DFT results

r2SCAN gives cubic MgTaOs2 (311) in #225 a surface energy of 2.8 J/m^2.
r2SCAN predicts that half-Heusler LiInSn (111) has a surface energy of 0.7 J/m^2.